With WC, we obtain for Hf2Ta3VC4 (space group C2) (remark: doubtful: it includes the strain energy of another functional's geometry) a HfV2C2–HfTa2C2 mixing energy (Immm endmembers as reference) of 16.68 meV/atom.